1. Sc2SnTe4 (space group Pnma): HSE06 mean atomic volume 30.4 Å³/atom
2. FeCo3Ni4 (space group Amm2): r²SCAN mean atomic volume 10.7 Å³/atom
3. BaCu2GeTe4 (space group Cc), no spin: r2SCAN+rVV10 mean atomic volume 30.1 Å³/atom
4. BaMgMo3O8 (space group P63mc): r2SCAN+U mean atomic volume 14.9 Å³/atom
5. LiVMo2Se6 (space group P63/mcm): r²SCAN mean atomic volume 20.4 Å³/atom
6. BiAsO3 (space group Cc): HSEsol mean atomic volume 17.0 Å³/atom
7. Ca2V2O7 (calcium pyrovanadate) (space group P21/c): r2SCAN+U mean atomic volume 14.8 Å³/atom
8. ScSbTe3 (space group R3m): vdW-DF-cx mean atomic volume 30.2 Å³/atom